| formula | case | method | remark | principal ⁷³Ge hyperfine value (smallest in size) [MHz] | principal ⁷³Ge hyperfine value (middle in size) [MHz] | principal ⁷³Ge hyperfine value (largest in size) [MHz] |
|---|---|---|---|---|---|---|
| diamond-cubic germanium | pair made of a single vacancy and a substitutional carbon impurity, at the measured lattice, charge -3, spin 1/2, about Cs symmetry, nucleus: Ge with 4 Ge at 2.45 to 2.46 Å, 5.81 Å from the atom with the most spin | HSE06 | the isotropic part lacks core polarization | -1.32 | -1.56 | -3.82 |